First-principles data

Task: estimate the r²SCAN result for an O atom (bonded to 2 In and 2 Zn; 3.38 Å from the defect) at an O vacancy holding two H (charge 0; as two H on metals; the missing O was bonded to 1 In, 1 Ga and 1 Zn; nearest metals Zn at 1.9 Å, Ga at 1.9 Å, In at 2.3 Å, Zn at 3.4 Å and Zn at 3.5 Å) in amorphous multicomponent oxide with In, Ga and Zn cations in a mole ratio of 5:1:6 (remark: not checked against measurements; a learned potential made the glass; with the core hole its sign may differ).
Answer: initial-state O 1s binding-energy shift (relative to its element's mean in the defect-free film) 0.43 eV and initial-state O 1s binding-energy shift (relative to the same atom without the defect) 0.04 eV